Computed values

r2SCAN on r2SCAN+rVV10 geometries gives a surface Ru atom (bonded to O and 9 Ru, and to Cl of the adsorbate; 1.1 Å below the adsorbate-free surface's top heavy atom; one of 2 alike) beside reacted SnCl4 (split into Cl3Sn (on O and Ru) and Cl (on Ru)) on Ru(0001)-(2×2) with 0.25 ML of O in hcp sites (coverage 0.99 per nm²) (remark: other products may be lower) a Bader charge of Ru (ground state) of 0.35 e and a Bader charge of Ru (with the core hole, counting its charge) of 0.02 e.

transition-state theory on rev-vdW-DF2//r2SCAN+rVV10 predicts that (dimethylamino)dimethyl(octyl)silane adsorbed on W (110), bare (1.48 nm² cell) (remark: this method missed its lab check on desorption; crowded by its periodic images) has a Arrhenius activation energy of molecular desorption (250 °C) of 1.94 eV, a log10 of the rate constant of molecular desorption in s⁻¹ (150 °C) of -1.6, a log10 of the rate constant of molecular desorption in s⁻¹ (250 °C) of 2.8, a log10 of the rate constant of molecular desorption in s⁻¹ (350 °C) of 5.8 and a log10 of the rate constant of molecular desorption in s⁻¹ (450 °C) of 8.0.

DFT-r2SCAN predicts that the 11 non-hydroxyl O atoms (those within 4 Å of the defect) at interstitial H (charge -1; as a hydroxyl; nearest metals Zn at 2.4 Å, Zn at 2.4 Å, Ga at 3.1 Å, In at 3.4 Å and Ga at 3.4 Å) in amorphous In-Ga-Zn-O (In:Ga:Zn = 1:1:4) (remark: not checked against measurements; a learned potential made the glass; metals trap two of the electrons, and in HSE06 such forms are almost never as stable as charge +1; without the cell's charged background, about 0.2 eV higher per unit of positive charge) has a mean initial-state O 1s binding-energy shift (relative to the same atoms without the defect) of -0.03 eV.

RPBE on r2SCAN geometries gives Si(i) in hexagonal TaN (space group P-6m2, no. 187) (remark: not checked against measurements; it pushes an atom of N off its site) a solution energy (against bulk Si) of 8.17 eV.

r2SCAN ΔSCF on r2SCAN+rVV10 geometries gives a C atom (bonded to 3 H and Al; one of 2 alike) of intact adsorbed AlMe2Cl on hydroxylated α-Al2O3(0001) slab carrying 15.3 bridging OH groups per square nanometer of surface (coverage 0.73 per nm²) (remark: not checked against measurements) a core-level C 1s binding-energy shift (relative to C bonded to 3 H and Al in gaseous AlMe2Cl) of -2.53 eV, an initial-state part of the C 1s shift (relative to C bonded to 3 H and Al in gaseous AlMe2Cl) of -1.63 eV and a final-state (screening) part of the C 1s shift (relative to C bonded to 3 H and Al in gaseous AlMe2Cl) of -0.90 eV.

a collision-limit estimate on PBE0-D3(BJ) predicts that the gas-phase reaction Cu(hfac)(py) → Cu(hfac) + pyridine (hfac: hexafluoroacetylacetonato, py: pyridine) (remark: not checked against measurements) has a log10 of an upper bound on the high-pressure rate constant in s⁻¹ (200 °C) of 1.4, a log10 of an upper bound on the high-pressure rate constant in s⁻¹ (300 °C) of 4.5 and a log10 of an upper bound on the high-pressure rate constant in s⁻¹ (400 °C) of 6.6.

harmonic transition-state theory on RPBE//rev-vdW-DF2 predicts that the bond-breaking step that turns adsorbed C2H2 into adsorbed CHC plus hydrogen adatom on Si/Ti-terminated Ti5Si3(0001) (remark: its magnetic state may differ from rev-vdW-DF2's; the program warned about an electronic state; the barrier may be too low, as DFT didn't follow the whole path) has a log10 of the forward rate constant in s⁻¹ (200 °C) of 2.4, a log10 of the forward rate constant in s⁻¹ (300 °C) of 4.3, a log10 of the forward rate constant in s⁻¹ (400 °C) of 5.7 and a log10 of the backward rate constant in s⁻¹ (300 °C, per site at unit coverages) of -1.0.

harmonic transition-state theory on RPBE//rev-vdW-DF2 predicts that the reaction MoHCp(CO)3* + O* → MoH(cyclo[CCHCHCHCH])(CO)3* + OH* on Mo(110) (remark: a much lower path may exist) has a log10 of the forward rate constant in s⁻¹ (200 °C, per site at unit coverages) of -17.7, a log10 of the forward rate constant in s⁻¹ (300 °C, per site at unit coverages) of -12.2, a log10 of the forward rate constant in s⁻¹ (400 °C, per site at unit coverages) of -8.3 and a log10 of the backward rate constant in s⁻¹ (300 °C, per site at unit coverages) of -2.9.

DFT-r2SCAN gives an O atom (bonded to 3 Ga; 3.80 Å from the defect) at interstitial H (charge -1; as H on metal; nearest metals Ga at 1.7 Å, Ga at 1.8 Å, Ga at 2.3 Å, Ga at 2.8 Å and In at 3.3 Å) in In-Ga-O in the amorphous phase (In:Ga at. ratio 1:5) (remark: not checked against measurements; a learned potential made the glass; usually not the lowest form at this charge; without the cell's charged background, about 0.2 eV higher per unit of positive charge; with the core hole its sign may differ) an initial-state O 1s binding-energy shift (relative to its element's mean in the defect-free film) of 0.47 eV and an initial-state O 1s binding-energy shift (relative to the same atom without the defect) of -0.27 eV.

r2SCAN ΔSCF on HSE06 geometries gives a Si atom (bonded to 3 O at 1.61 to 1.67 Å and 1 Si at 2.31 Å; 1.3 Å from the defect's centre; 1.4 Å into the amorphous SiO2 from the SiO2/HfO2 interface nearest the channel's upper face) at an O vacancy (charge 0; 2.5 Å into the amorphous SiO2 from the Si/SiO2 interface at the channel's upper face) in a stack of HfO2/SiO2/Si(110) (remark: atoms' shifts narrowly missed their lab check; one small model of the interface; the frozen core made Si's shifts 12% too large in test molecules) a core-level Si 2p binding-energy shift (relative to the same atom without the defect) of -0.70 eV.

BEEF-vdW on rescaled rev-vdW-DF2 geometries predicts that a single Br dopant replacing a host atom 2.4 Å under the Al(111) surface (Br relaxes off the site) (remark: the same calculation in rev-vdW-DF2 missed its lab check on pure metals; a whole plane shifted sideways, so it may depend on the slab's size) has a substitution energy (Br taken from gaseous HBr minus ½ H2, Al returned to solid Al) of 1.87 eV and a segregation energy (from the like site 4.7 Å deep, negative if this site is favored) of -0.41 eV.

DFT-r2SCAN predicts that Os on Si's site in alpha-quartz SiO2 (space group P3221) (in its lowest form at each charge) (remark: not checked against measurements) has a relaxation volume (charge -1, Fermi level at the valence band top) of 16.8 Å³ and a relaxation volume (charge -1, Fermi level at the conduction band bottom) of 1.9 Å³.

PBEsol on HSE06 geometries predicts that V(Mg) in B1 MgO (charge 0, spin 1, about D4h symmetry) (remark: HSE06, which gave the structure, may spread the hole too far) has a net spin on all the Mg atoms of -0.02 electrons and a net spin on all the O atoms of 2.02 electrons.

HSE06 on r2SCAN+rVV10 geometries predicts that wurtzite GaN with Ca on 12.5% of the cation sites and Si on 12.5% of the cation sites (stress-free, one quasi-random Ga36Ca6Si6N48 cell) (remark: this method missed its lab check) has a calculated band gap (counting any defect levels) of 2.6 eV.

PBE0-D3(BJ)/SMD//B3LYP-D4 with no outer waters gives the aqueous equilibrium [Zn(H2O)6]²⁺ + C2H4O7P2⁴⁻ ⇌ [Zn(C2H4O7P2)(H2O)3]²⁻ + 3 H2O (ligand, in any protonation state: 1-hydroxyethane-1,1-diphosphonate) (remark: the same calculation in ωB97M-V/SMD missed its lab check; the method's mean absolute error on like measurements is 8.8 log units) a log10 of the binding constant at 25 °C of 30.3.

ωB97M-V/C-PCM//B3LYP-D4 predicts that Ge–O bond cleavage in Ge(OH)2F-OSiH3 (a cluster model of SiGe oxide) by aqueous HF2⁻ (3 further explicit waters, etchant at 1 mol/L, associative path) (remark: this method missed its lab check) has a Gibbs energy of the fourth transition state relative to the separated reactants (Ge-O breaks, 25 °C) of -6.9 kJ/mol and a Gibbs energy of the product complex relative to the separated reactants (25 °C) of -21.2 kJ/mol.